Simulation summary

HSE06 run on monoclinic HfO2 [P21/c], N on O's site next to Y on Hf's site (remark: the host may rearrange around N_O–Y_Hf(+1)) finished: net spin moment (charge +1) = 1 μB